Simulation summary

With r2SCAN, we obtain for the (001) surface of ZrTa2N (space group #129) (terminated by ZrN over Ta) an isotropic surface stress f (tensile positive) of 5.2 N/m. Calculations on the (001) surface of InIrO4 (space group #14) (terminated by O over O and InIr) with r2SCAN yield an isotropic surface stress f (tensile positive) of 2.3 N/m. Calculations on the (10-11) surface of La5Sb3 (space group P63/mcm) (ending in half a plane of La over Sb, La, LaSb, La, Sb, 2 La and Sb) with r2SCAN+rVV10 yield an isotropic surface stress f (tensile positive) of 0.8 N/m. Calculations on the (0001) surface of Y4RhIr2 (space group #166) (terminated by Y over Ir) with r2SCAN yield an isotropic surface stress f (tensile positive) of 1.9 N/m. With r2SCAN, we obtain for the (101) surface of tetrataenite (FeNi) (terminated by FeNi over FeNi) an isotropic surface stress f (tensile positive) of 2.1 N/m. With r2SCAN+rVV10, we obtain for the (110) surface of La3Se4 (space group #220) (terminated by a half-occupied layer of Se over La) an isotropic surface stress f (tensile positive) of 1.0 N/m. With r2SCAN, we obtain for the (100) surface of NdCoSi3 (space group #107) (terminated by NdCoSi3 over NdCoSi3) an isotropic surface stress f (tensile positive) of 2.1 N/m. With r2SCAN+rVV10, we obtain for the (112) surface of ordered Mg0.5Cd0.5Se (space group #115) (terminated by MgCdSe2 over MgCdSe2) an isotropic surface stress f (tensile positive) of 0.2 N/m. With r2SCAN, we obtain for the (10-11) surface of shandite Rh3Sn2S2 (space group R-3m) (ending in half a plane of RhSn over S) an isotropic surface stress f (tensile positive) of 1.4 N/m. Calculations on the (001) surface of HfTaN (space group #129) (terminated by N over Hf) with r2SCAN yield an isotropic surface stress f (tensile positive) of 5.0 N/m. With r2SCAN, we obtain for the (10-110) surface of YFe2O4 (space group #166) (terminated by O over Fe (out of FeO), O, O (out of FeO), Y, FeO and O) an isotropic surface stress f (tensile positive) of 1.3 N/m. Calculations on the (101) surface of ErCoGa5 (space group #123) (terminated by a half-occupied layer of Er over Ga) with r2SCAN yield an isotropic surface stress f (tensile positive) of 2.0 N/m.